First-principles data

B11 AgTi
functional: PBE
remark: doubtful
average electron speed at the Fermi level: 2.538 10⁵ m/s

InNNi3 in Pm-3m, #221
functional: PBE
cell volume per atom: 11.7 Å³/atom

MgO4Sn3, 2D sheet, under an in-plane biaxial strain of +1.5%
functional: PBE+D3(BJ)
calculated smallest direct gap: 2.645 eV

SnGe5Se6 in Pm, -0.5% biaxial strain in the (001) plane
functional: PBEsol
longest center-to-vertex distance in the Se coordination polyhedron: 3.072 Å
relative change in the (001) interplanar spacing: 0.055 %